Simulation summary

* BaMnIrAs2 (space group I-4m2): optB86b-vdW+SOC (remark: not the ground state) electronic DOS in a window of about ±0.2 eV centered on the Fermi energy 0.600 states/eV per atom, largest local spin magnetic moment μ_spin 2.737 μ_B, maximum absolute site-resolved orbital moment m_orb 0.078 μ_B
* Mn2Te3 (space group P6_3/mcm, #193), (10-11) face, 4.0 Å film: DFT (LDA) electronic DOS in a window of about ±0.2 eV centered on the Fermi energy 0.630 states/eV per atom, electron spin polarization in an energy window around EF 14.92 %, largest local spin magnetic moment μ_spin 3.123 μ_B
* Au4Ag5In, (100) film, about 7 Å thick (on the ordered crystal's own axes), with Li for the outermost Ag: DFT (r2SCAN) (remark: doubtful) electronic DOS in a window of about ±0.2 eV centered on the Fermi energy 0.231 states/eV per atom
* Mo3W2V3 (space group Immm, #71), (100) face, 6.1 Å film: vdW-DF3-opt2 electronic DOS in a window of about ±0.2 eV centered on the Fermi energy 1.069 states/eV per atom
* Mn3Sn, (10-10) film, about 9 Å thick: DFT-PBEsol (remark: doubtful) electronic DOS in a window of about ±0.2 eV centered on the Fermi energy 0.974 states/eV per atom, electron spin polarization in an energy window around EF -12.04 %, largest local spin magnetic moment μ_spin 2.551 μ_B
* AuPd8Fe2, (001) thin film, about 12 Å thick (on the ordered crystal's own axes), with Cu for the outermost Pd: DFT (r2SCAN) electronic DOS in a window of about ±0.2 eV centered on the Fermi energy 0.547 states/eV per atom, electron spin polarization in an energy window around EF -49.72 %, largest local spin magnetic moment μ_spin 3.583 μ_B
* ZrTaAg (space group P4/nmm), (100) surface, 8.5 Å film: DFT-PBEsol electronic DOS in a window of about ±0.2 eV centered on the Fermi energy 0.928 states/eV per atom
* AuRuTi2 (space group P4/mmm, #123), (110) face, 6.4 Å film: r2SCAN+SOC electronic DOS in a window of about ±0.2 eV centered on the Fermi energy 0.831 states/eV per atom
* SnAu3Pd4 (space group I4/mmm, #139), (100) face, 8.4 Å film: hybrid DFT (HSE06) (remark: doubtful) electronic DOS in a window of about ±0.2 eV centered on the Fermi energy 0.292 states/eV per atom
* InNb5 (space group P4/mmm, #123), (110) face, 7.2 Å film: hybrid DFT (HSE06) electronic DOS in a window of about ±0.2 eV centered on the Fermi energy 1.040 states/eV per atom
* Pd2MgSr (space group R-3m, #166): DFT (LDA) electronic DOS in a window of about ±0.2 eV centered on the Fermi energy 0.399 states/eV per atom, Fermi-surface average of vF 6.177 10⁵ m/s
* Al2CuAu4Mg (space group R-3m, #166), (10-10) face, 3.9 Å film: hybrid DFT (HSE06) electronic DOS in a window of about ±0.2 eV centered on the Fermi energy 0.267 states/eV per atom